First-principles data

compound	space group	method	bulk modulus B [GPa]
LiY2O3H	Immm	MACE-MPA-0 (machine-learned potential)	136